* Mn8FeGe [I4_1/amd]: r2SCAN volume 13.9 Å³/atom
* (SBr2)(POBr2Cl) [P2_1/m]: r2SCAN+D4 density 2.90 g/cm³
* Mg2Ni3AlO8 [R3m]: r2SCAN largest atomic moment 0.83 μB, magnetisation 0.26 T, lead of parallel spins over the best other order 4.5 meV per magnetic atom
* CaFeF6 [C2]: r2SCAN+U density 3.17 g/cm³
* Tl2MgThS4 [C2/c]: r2SCAN+rVV10 density 6.44 g/cm³, energy above competing phases 56 meV/atom, cohesive energy 4.57 eV/atom
* LiCaYMg [F-43m]: PBE formation energy 0.02 eV/atom
* ThCr2Si2-type LaPd2As2: r2SCAN magnetic moment 0.00 μB/atom
* NbSeI [F-43m]: rev-vdW-DF2 (remark: the magnetic order is undecided) magnetic moment 0.17 μB/atom